Computed values

Within r²SCAN + spin-orbit coupling, conduction electrons in orthorhombic Bi<sub>2</sub>TiO<sub>5</sub> (bismuth titanium oxide) (space group No. 62) is found to have a Seebeck coefficient α for a doping density of 1e+18/cm³ at 300 K of -641 uV/K, a Seebeck coefficient α for a doping density of 1e+19/cm³ at 300 K of -443 uV/K, a Seebeck coefficient α for a doping density of 1e+20/cm³ at 300 K of -249 uV/K and a Seebeck coefficient α for a doping density of 1e+21/cm³ at 300 K of -83 uV/K.
P-type conduction in rhombohedral lanthanum lutetium oxide (space group No. 148) was studied in HSE06 + spin-orbit coupling, where its Seebeck coefficient α for a doping density of 1e+18/cm³ at 300 K equals 700 uV/K, its Seebeck coefficient α for a doping density of 1e+19/cm³ at 300 K equals 502 uV/K, its Seebeck coefficient α for a doping density of 1e+20/cm³ at 300 K equals 306 uV/K and its Seebeck coefficient α for a doping density of 1e+21/cm³ at 300 K equals 130 uV/K.
Within r²SCAN + spin-orbit coupling, conduction electrons in α-BaCu<sub>2</sub>S<sub>2</sub> is found to have a Seebeck coefficient α for a doping density of 1e+18/cm³ at 300 K of -561 uV/K, a Seebeck coefficient α for a doping density of 1e+19/cm³ at 300 K of -364 uV/K, a Seebeck coefficient α for a doping density of 1e+20/cm³ at 300 K of -175 uV/K and a Seebeck coefficient α for a doping density of 1e+21/cm³ at 300 K of -34 uV/K.
P-type conduction in rhombohedral InAlO<sub>2</sub> (indium aluminum oxide) (space group No. 166) was studied in HSE06 + spin-orbit coupling, where its Seebeck coefficient α for a doping density of 1e+18/cm³ at 300 K equals 377 uV/K, its Seebeck coefficient α for a doping density of 1e+19/cm³ at 300 K equals 180 uV/K and its Seebeck coefficient α for a doping density of 1e+20/cm³ at 300 K equals 32 uV/K.
P-type conduction in beta-silver orthovanadate was studied in r²SCAN + spin-orbit coupling (remark: The undoped crystal's own electrons and holes change the coefficient by 10 μV/K or more up to 10¹⁸ per cm³ at 600 K and up to 10¹⁹ at 900 K, and the second set's often at heavier doping and lower temperature too. Those values, of which some even have their sign reversed, hang on the gap, and on giving electrons and holes the same relaxation time. r2SCAN usually makes a gap too narrow. HSE06 gives these bands a gap of 1.98 eV), where its Seebeck coefficient α for a doping density of 1e+18/cm³ at 300 K equals 676 uV/K, its Seebeck coefficient α for a doping density of 1e+19/cm³ at 300 K equals 478 uV/K, its Seebeck coefficient α for a doping density of 1e+20/cm³ at 300 K equals 285 uV/K and its Seebeck coefficient α for a doping density of 1e+21/cm³ at 300 K equals 117 uV/K.
Conduction electrons in monoclinic PZT 50/50 (space group No. 8) was studied in r²SCAN + spin-orbit coupling, where its Seebeck coefficient α for a doping density of 1e+18/cm³ at 300 K equals -510 uV/K, its Seebeck coefficient α for a doping density of 1e+19/cm³ at 300 K equals -317 uV/K, its Seebeck coefficient α for a doping density of 1e+20/cm³ at 300 K equals -156 uV/K and its Seebeck coefficient α for a doping density of 1e+21/cm³ at 300 K equals -70 uV/K.
Within HSE06 + spin-orbit coupling, p-type conduction in monoclinic AgFMoO<sub>3</sub> (space group No. 11) is found to have a Seebeck coefficient α for a doping density of 1e+18/cm³ at 300 K of 754 uV/K, a Seebeck coefficient α for a doping density of 1e+19/cm³ at 300 K of 556 uV/K, a Seebeck coefficient α for a doping density of 1e+20/cm³ at 300 K of 358 uV/K and a Seebeck coefficient α for a doping density of 1e+21/cm³ at 300 K of 172 uV/K.
Within r²SCAN + spin-orbit coupling, p-type conduction in orthorhombic Cu<sub>3</sub>Se<sub>2</sub>Te<sub>2</sub>V (space group No. 35) (remark: The undoped crystal's own electrons and holes change the coefficient by 10 μV/K or more up to 10¹⁸ per cm³ at 600 K and up to 10¹⁹ at 900 K, and the second set's often at heavier doping and lower temperature too. Those values hang on the gap, and on giving electrons and holes the same relaxation time. r2SCAN usually makes a gap too narrow) is found to have a Seebeck coefficient α for a doping density of 1e+18/cm³ at 300 K of 401 uV/K, a Seebeck coefficient α for a doping density of 1e+19/cm³ at 300 K of 212 uV/K, a Seebeck coefficient α for a doping density of 1e+20/cm³ at 300 K of 83 uV/K and a Seebeck coefficient α for a doping density of 1e+21/cm³ at 300 K of 52 uV/K.
Within HSE06 + spin-orbit coupling, conduction electrons in orthorhombic MgScRhO<sub>4</sub> (magnesium scandium rhodium oxide) (space group No. 74) is found to have a Seebeck coefficient α for a doping density of 1e+18/cm³ at 300 K of -437 uV/K, a Seebeck coefficient α for a doping density of 1e+19/cm³ at 300 K of -244 uV/K, a Seebeck coefficient α for a doping density of 1e+20/cm³ at 300 K of -91 uV/K and a Seebeck coefficient α for a doping density of 1e+21/cm³ at 300 K of -60 uV/K.
Within r²SCAN + spin-orbit coupling, conduction electrons in rhombohedral BaO<sub>8</sub>P<sub>2</sub>Sr<sub>2</sub> (space group No. 166) is found to have a Seebeck coefficient α for a doping density of 1e+18/cm³ at 300 K of -628 uV/K, a Seebeck coefficient α for a doping density of 1e+19/cm³ at 300 K of -430 uV/K, a Seebeck coefficient α for a doping density of 1e+20/cm³ at 300 K of -235 uV/K and a Seebeck coefficient α for a doping density of 1e+21/cm³ at 300 K of -66 uV/K.
P-type conduction in orthorhombic CaSn<sub>4</sub>Se<sub>5</sub> (calcium tin selenide) (space group No. 71) was studied in r²SCAN + spin-orbit coupling (remark: The undoped crystal's own electrons and holes change the coefficient by 10 μV/K or more up to 10¹⁸ per cm³ at 300 K, up to 10¹⁹ at 600 K and up to 10¹⁹ at 900 K, and the second set's often at heavier doping and lower temperature too. Those values hang on the gap, and on giving electrons and holes the same relaxation time. r2SCAN usually makes a gap too narrow. HSE06 gives these bands a gap of 0.23 eV), where its Seebeck coefficient α for a doping density of 1e+18/cm³ at 300 K equals 230 uV/K, its Seebeck coefficient α for a doping density of 1e+19/cm³ at 300 K equals 110 uV/K and its Seebeck coefficient α for a doping density of 1e+20/cm³ at 300 K equals 63 uV/K.
Conduction electrons in rhombohedral double perovskite Ba<sub>2</sub>BiO<sub>6</sub>Sb was studied in HSE06 + spin-orbit coupling, where its Seebeck coefficient α for a doping density of 1e+18/cm³ at 300 K equals -471 uV/K, its Seebeck coefficient α for a doping density of 1e+19/cm³ at 300 K equals -276 uV/K, its Seebeck coefficient α for a doping density of 1e+20/cm³ at 300 K equals -114 uV/K and its Seebeck coefficient α for a doping density of 1e+21/cm³ at 300 K equals -40 uV/K.
Within r²SCAN + spin-orbit coupling, p-type conduction in trigonal CaO<sub>6</sub>PdTe (space group No. 163) (remark: The holes are so heavy that they may hop rather than move in bands, which the calculation assumes) is found to have a Seebeck coefficient α for a doping density of 1e+18/cm³ at 300 K of 761 uV/K, a Seebeck coefficient α for a doping density of 1e+19/cm³ at 300 K of 563 uV/K, a Seebeck coefficient α for a doping density of 1e+20/cm³ at 300 K of 365 uV/K and a Seebeck coefficient α for a doping density of 1e+21/cm³ at 300 K of 173 uV/K.
Within r²SCAN + spin-orbit coupling, electrons in Rb2Si4O9 (space group P63/m) is found to have a Seebeck coefficient α for a doping density of 1e+18/cm³ at 300 K of -388 uV/K, a Seebeck coefficient α for a doping density of 1e+19/cm³ at 300 K of -198 uV/K and a Seebeck coefficient α for a doping density of 1e+20/cm³ at 300 K of -60 uV/K.
Electrons in Sr2CaBN3 (space group P4/mmm) was studied in r²SCAN + spin-orbit coupling, where its Seebeck coefficient α for a doping density of 1e+18/cm³ at 300 K equals -361 uV/K, its Seebeck coefficient α for a doping density of 1e+19/cm³ at 300 K equals -176 uV/K and its Seebeck coefficient α for a doping density of 1e+20/cm³ at 300 K equals -52 uV/K.
Within HSE06 + spin-orbit coupling, conduction electrons in tetragonal F<sub>13</sub>RbSb<sub>4</sub> (space group No. 87) is found to have a Seebeck coefficient α for a doping density of 1e+18/cm³ at 300 K of -612 uV/K, a Seebeck coefficient α for a doping density of 1e+19/cm³ at 300 K of -415 uV/K, a Seebeck coefficient α for a doping density of 1e+20/cm³ at 300 K of -225 uV/K and a Seebeck coefficient α for a doping density of 1e+21/cm³ at 300 K of -73 uV/K.
Within HSE06 + spin-orbit coupling, electrons in Ba2BN2F (space group Pnma) is found to have a Seebeck coefficient α for a doping density of 1e+18/cm³ at 300 K of -512 uV/K, a Seebeck coefficient α for a doping density of 1e+19/cm³ at 300 K of -319 uV/K, a Seebeck coefficient α for a doping density of 1e+20/cm³ at 300 K of -166 uV/K and a Seebeck coefficient α for a doping density of 1e+21/cm³ at 300 K of -64 uV/K.
Conduction electrons in cubic BaGe<sub>2</sub>S<sub>5</sub> (space group No. 227) was studied in HSE06 + spin-orbit coupling, where its Seebeck coefficient α for a doping density of 1e+18/cm³ at 300 K equals -609 uV/K, its Seebeck coefficient α for a doping density of 1e+19/cm³ at 300 K equals -411 uV/K, its Seebeck coefficient α for a doping density of 1e+20/cm³ at 300 K equals -215 uV/K and its Seebeck coefficient α for a doping density of 1e+21/cm³ at 300 K equals -47 uV/K.
Conduction electrons in tetragonal Ag<sub>3</sub>InGa<sub>2</sub>Se<sub>6</sub> (silver indium gallium selenide) (space group No. 82) was studied in HSE06 + spin-orbit coupling, where its Seebeck coefficient α for a doping density of 1e+18/cm³ at 300 K equals -221 uV/K, its Seebeck coefficient α for a doping density of 1e+19/cm³ at 300 K equals -75 uV/K and its Seebeck coefficient α for a doping density of 1e+20/cm³ at 300 K equals -21 uV/K.
Conduction electrons in hexagonal AsGaOSr (space group No. 186) was studied in HSE06 + spin-orbit coupling, where its Seebeck coefficient α for a doping density of 1e+18/cm³ at 300 K equals -318 uV/K, its Seebeck coefficient α for a doping density of 1e+19/cm³ at 300 K equals -164 uV/K and its Seebeck coefficient α for a doping density of 1e+20/cm³ at 300 K equals -52 uV/K.
P-type conduction in hexagonal Y<sub>2</sub>AgCuO<sub>4</sub> (yttrium silver copper oxide) (space group No. 187) was studied in HSE06 + spin-orbit coupling, where its Seebeck coefficient α for a doping density of 1e+18/cm³ at 300 K equals 691 uV/K, its Seebeck coefficient α for a doping density of 1e+19/cm³ at 300 K equals 493 uV/K, its Seebeck coefficient α for a doping density of 1e+20/cm³ at 300 K equals 295 uV/K and its Seebeck coefficient α for a doping density of 1e+21/cm³ at 300 K equals 111 uV/K.
Within HSE06 + spin-orbit coupling, conduction electrons in tetragonal Ba<sub>2</sub>Sc<sub>2</sub>O<sub>5</sub> (barium scandium oxide) (space group No. 123) is found to have a Seebeck coefficient α for a doping density of 1e+18/cm³ at 300 K of -454 uV/K, a Seebeck coefficient α for a doping density of 1e+19/cm³ at 300 K of -260 uV/K, a Seebeck coefficient α for a doping density of 1e+20/cm³ at 300 K of -97 uV/K and a Seebeck coefficient α for a doping density of 1e+21/cm³ at 300 K of -23 uV/K.
P-type conduction in tetragonal CaF<sub>4</sub>La<sub>2</sub>S<sub>2</sub> (space group No. 139) was studied in HSE06 + spin-orbit coupling, where its Seebeck coefficient α for a doping density of 1e+18/cm³ at 300 K equals 509 uV/K, its Seebeck coefficient α for a doping density of 1e+19/cm³ at 300 K equals 312 uV/K, its Seebeck coefficient α for a doping density of 1e+20/cm³ at 300 K equals 136 uV/K and its Seebeck coefficient α for a doping density of 1e+21/cm³ at 300 K equals 40 uV/K.
Within HSE06 + spin-orbit coupling, holes in Al2SbP (space group I-42d) is found to have a Seebeck coefficient α for a doping density of 1e+18/cm³ at 300 K of 457 uV/K, a Seebeck coefficient α for a doping density of 1e+19/cm³ at 300 K of 274 uV/K, a Seebeck coefficient α for a doping density of 1e+20/cm³ at 300 K of 142 uV/K and a Seebeck coefficient α for a doping density of 1e+21/cm³ at 300 K of 55 uV/K.